Calculated properties

surface decomposition of CH3CHCH* to CH3CCH* + H* on the Al termination of θ-CuAl2(001)
functional: RPBE//rev-vdW-DF2
activation energy (Ea) relative to the adsorbed reactant state: 1.07 eV

4H-SiC (#186), Al_i, polytype 4H, defect charge +3, defect conc. 1E20/cm3, excl. free-carrier scattering
functional: PBEsol (partly with r2SCAN force constants) + T-matrix and Boltzmann transport
remark: the same calculation in r2SCAN missed its lab check on dopants that give free carriers; the defect's scattering is probably a little low
κ_lat perpendicular to c at 300 K: 261 W/mK
lattice contribution to the thermal conductivity in the c direction at 300 K: 235 W/mK